Simulation summary

scalar-relativistic Hartree-Fock run on isolated neutral P–Cu atom pair, ΔE = E_pair − ΣE_atom, lowest electronic state identified (remark: not checked against measurements) finished: interaction energy (0.2 Å apart) = 8294.1 eV, interaction energy (0.25 Å apart) = 5200.1 eV, interaction energy (0.3 Å apart) = 3399.9 eV, interaction energy (0.35 Å apart) = 2294.4 eV, interaction energy (0.4 Å apart) = 1588.1 eV, interaction energy (0.45 Å apart) = 1136.3 eV
scalar-relativistic LDA run on isolated neutral C–Ar atom pair, ΔE = E_pair − ΣE_atom, lowest electronic state identified (remark: not checked against measurements) finished: interaction energy (0.8 Å apart) = 72.00 eV, interaction energy (0.9 Å apart) = 42.30 eV, interaction energy (1 Å apart) = 24.76 eV, interaction energy (1.1 Å apart) = 14.52 eV, interaction energy (1.2 Å apart) = 8.547 eV, interaction energy (1.3 Å apart) = 5.040 eV
scalar-relativistic Hartree-Fock run on isolated neutral Nb–Sb atom pair, ΔE = E_pair − ΣE_atom, lowest electronic state identified (remark: not checked against measurements) finished: interaction energy (2.4 Å apart) = 0.248 eV
scalar-relativistic LDA run on isolated neutral Cu–Ag atom pair, ΔE = E_pair − ΣE_atom, lowest electronic state identified (remark: not checked against measurements) finished: interaction energy (2.2 Å apart) = -2.467 eV
scalar-relativistic LDA run on an isolated pair of neutral S and Cd atoms, lowest electronic state found, relative to the separate atoms (remark: not checked against measurements) finished: interaction energy (1.2 Å apart) = 44.03 eV, interaction energy (1.3 Å apart) = 28.06 eV, interaction energy (1.4 Å apart) = 17.45 eV, interaction energy (1.5 Å apart) = 10.33 eV, interaction energy (1.6 Å apart) = 5.571 eV, interaction energy (1.8 Å apart) = 0.425 eV
scalar-relativistic PBE0 run on isolated neutral Pd–Tl atom pair, ΔE = E_pair − ΣE_atom, lowest electronic state identified (remark: not checked against measurements; lacks spin-orbit coupling, which matters here) finished: interaction energy (1.1 Å apart) = 199.2 eV, interaction energy (1.2 Å apart) = 130.0 eV, interaction energy (1.3 Å apart) = 85.57 eV, interaction energy (1.4 Å apart) = 55.66 eV, interaction energy (1.5 Å apart) = 35.48 eV, interaction energy (1.6 Å apart) = 22.08 eV
scalar-relativistic PBE0 run on isolated neutral Si–As atom pair, ΔE = E_pair − ΣE_atom, lowest electronic state identified (remark: not checked against measurements) finished: interaction energy (0.2 Å apart) = 8774.7 eV, interaction energy (0.25 Å apart) = 5487.6 eV, interaction energy (0.3 Å apart) = 3569.8 eV, interaction energy (0.35 Å apart) = 2410.4 eV, interaction energy (0.4 Å apart) = 1694.5 eV, interaction energy (0.45 Å apart) = 1235.7 eV
scalar-relativistic ωB97M-V run on an isolated pair of neutral Ca and Ir atoms, lowest electronic state found, relative to the separate atoms (remark: not checked against measurements; lacks spin-orbit coupling, which matters here) finished: interaction energy (1.6 Å apart) = 4.888 eV, interaction energy (1.8 Å apart) = 0.400 eV, interaction energy (2 Å apart) = -1.086 eV
scalar-relativistic PBE0 run on isolated neutral Rh–Hf atom pair, ΔE = E_pair − ΣE_atom, lowest electronic state identified (remark: not checked against measurements; lacks spin-orbit coupling, which matters here) finished: interaction energy (1.1 Å apart) = 127.5 eV, interaction energy (1.2 Å apart) = 75.64 eV, interaction energy (1.3 Å apart) = 43.74 eV, interaction energy (1.4 Å apart) = 23.95 eV, interaction energy (1.5 Å apart) = 11.74 eV, interaction energy (1.6 Å apart) = 4.319 eV
scalar-relativistic PBE0 run on isolated neutral Sr–Lu atom pair, ΔE = E_pair − ΣE_atom, lowest electronic state identified (remark: not checked against measurements) finished: interaction energy (1.4 Å apart) = 44.03 eV, interaction energy (1.5 Å apart) = 30.50 eV, interaction energy (1.6 Å apart) = 21.27 eV, interaction energy (1.8 Å apart) = 10.70 eV, interaction energy (2 Å apart) = 5.610 eV, interaction energy (2.2 Å apart) = 3.001 eV
scalar-relativistic r2SCAN run on an isolated pair of neutral K and Pt atoms, lowest electronic state found, relative to the separate atoms (remark: not checked against measurements; lacks spin-orbit coupling, which matters here) finished: interaction energy (1.6 Å apart) = 7.070 eV, interaction energy (1.8 Å apart) = 1.257 eV, interaction energy (2 Å apart) = -0.926 eV, interaction energy (2.2 Å apart) = -1.719 eV
scalar-relativistic r2SCAN run on isolated neutral Ge–Cd atom pair, ΔE = E_pair − ΣE_atom, lowest electronic state identified (remark: not checked against measurements) finished: interaction energy (1.4 Å apart) = 27.80 eV, interaction energy (1.5 Å apart) = 17.81 eV, interaction energy (1.6 Å apart) = 11.32 eV, interaction energy (1.8 Å apart) = 4.188 eV, interaction energy (2 Å apart) = 1.035 eV, interaction energy (2.2 Å apart) = -0.311 eV